hexagonal WSi2 (P6422), (11-20) surface, 10.0 Å film; r²SCAN (remark: doubtful: it includes the strain energy of another functional's geometry); surface formation energy 2.13 J/m2
SnGeSi (No. 156), substitutional boron impurity at the silicon site (next to 1 Ge and 3 Si), 25% B-doped; PBEsol; average DOS within approximately ±0.4 eV of the Fermi level 0.206 states/eV per atom
ferroelectric NbLiO3 (No. 161); PBEsol; unit-cell edge length a 5.133 Å; unit cell dimension c 13.81 Å; vs expt.: a = 5.147, c = 13.862 Å (hexagonal)
YTaC2 (R-3m), Hf substituting for Ta, 1 in 7; PBE (remark: doubtful: it includes the strain energy of another functional's geometry); energy of substitution -0.06 eV
NiPdSi2 (No. 26); PET-OMat-S (machine-learned potential); volume 13.5 Å3/atom
Ge2SnN4 (Pm); PBE+D3(BJ); theoretical band gap 1.15 eV
SnCu2Au (No. 63), (110) surface, 10.0 Å slab; PBEsol; theoretical band gap 0.00 eV
ordered Hf0.5Zr0.5O2 (No. 4), (100) surface, 10.1 Å slab; PBE; E_vac − E_CBM 3.75 eV
Co4Fe (No. 12), (100) surface, 3.6 Å slab; MEAM (force field); surface formation energy 2.10 J/m2
In3NP2 (P3m1), (11-20) surface, 7.9 Å film; PET-OMAD-S (machine-learned potential); surface formation energy 0.55 J/m2
ordered Mg0.75Cd0.25, (111) film, ~8 Å thick, outermost Cd replaced by Bi; PBE+D3; WF 3.82 eV
Mo3WS4Se4 (No. 8), substitutional vanadium impurity at the molybdenum site (site 3 of 3), 16.7% V-doped; PBE+D3(BJ); unit-cell edge length a 25.16 Å; lattice parameter b 3.223 Å; unit cell dimension c 5.573 Å; average distance from the dopant site to its 6 nearest neighbors 2.393 Å; relative change in volume per atom -0.924 %
Al3BAs4 (No. 156); PBEsol; unit-cell edge length a 3.840 Å; unit cell dimension c 12.86 Å; ρ 3.958 g/cm^3; nearest-neighbor distance averaged over all atoms 2.311 Å; mean separation ⟨d⟩ between boron and its 4 closest neighbors 2.255 Å
Cs2TeBrCl5 (I4mm); r²SCAN; hole effective mass m_h* harmonically averaged over directions 1.751 mₑ
W3SiGe5 (No. 42), (010) surface, 21.2 Å slab; PBE; nearest-neighbor distance averaged over all atoms 2.622 Å; geometric slab thickness excluding atomic radii 19.15 Å; shortest interatomic contact 2.497 Å
Ag2Sr, (110) film, ~8 Å thick, outermost Ag replaced by Al; r²SCAN (remark: doubtful); average DOS within approximately ±0.2 eV of the Fermi level 0.538 states/eV per atom
Ga4CaBaP4 (No. 164), neutral fluorine interstitial, 30-atom simulation cell, with respect to the elemental phases; r2SCAN+SOC (remark: doubtful: it includes the strain energy of another functional's geometry); formation enthalpy -3.66 eV
Zr2SnGeO8 (I-42m); MACE-MPA-0 (machine-learned potential); G_H 66.65 GPa; Young's modulus E in the Hill approximation 180.4 GPa; single-crystal elastic constant C11 366.3 GPa; single-crystal elastic constant C12 153.0 GPa; single-crystal elastic constant C13 126.8 GPa; single-crystal elastic constant C33 311.5 GPa
GaAlTe2, sheet, under -0.8% of biaxial strain in its plane; PBEsol (remark: doubtful); E_vac − E_VBM 5.45 eV
MnPbCl2I2 (No. 10); MACE-MPA-0+D3(BJ) (machine-learned potential) (remark: without LO-TO splitting); highest optical phonon frequency at Γ 199 cm-1
β-Si3N4 (P63/m), (0001) surface, 5.8 Å film; PBE; E_vac − E_CBM 3.82 eV; vs expt.: Si3N4 (amorphous): electron affinity 2.1 eV
diamond cubic Si, (111) surface, H-terminated 15.7 Å slab; HSE06; E_vac − E_CBM 3.62 eV
HfTiO4 (P21/m), (010) surface, 3.8 Å film; HSE06; theoretical band gap 5.82 eV; vs expt.: HfTiO4 (orthorhombic, Pbcn): optical gap 3.42 eV (film, annealed, indirect allowed transition, XPS Hf:Ti 0.38:0.62, optical absorption)
As2Te3, neutral antisite tellurium on the arsenic sublattice in a sheet, supercell of 30 atoms; LDA; total magnetization of the cell 1 Bohr magnetons; largest on-site spin moment 0.512 Bohr magnetons
Mo3WZrHf (No. 160), substitutional rhenium impurity at the molybdenum site, 1 out of 12; PBEsol; average DOS within approximately ±0.4 eV of the Fermi level 0.546 states/eV per atom
MoNbS4, substitutional bismuth impurity at the molybdenum site in a sheet, -1% in-plane biaxial strain, 25% Bi doping; rSCAN; WF 6.05 eV
ordered Ba0.5Sr0.5Au5 (No. 191); PBE; average DOS within approximately ±0.4 eV of the Fermi level 0.371 states/eV per atom
ordered In0.5Ga0.5Se (No. 164), sheet, 3 monolayers; HSE06 (remark: doubtful); E_vac − E_VBM 5.95 eV
Ga5InN6 (No. 146), neutral gallium vacancy (site 2 of 3), 24-atom simulation cell, with respect to the elemental phases; PBEsol; formation enthalpy 7.62 eV
Sb4Se3Te3, sheet; TPSS (remark: doubtful); E_vac − E_VBM 5.22 eV
TiSiC2 (P3m1), neutral C vacancy (site 8 of 8), 48-atom cell, from the pure elements; LAK (remark: doubtful: it includes the strain energy of another functional's geometry); formation enthalpy 1.75 eV
Ga4In2As3N3 (No. 8); PBE; mean separation ⟨d⟩ between nitrogen and its 4 closest neighbors 2.104 Å; mean separation ⟨d⟩ between arsenic and its 4 closest neighbors 2.526 Å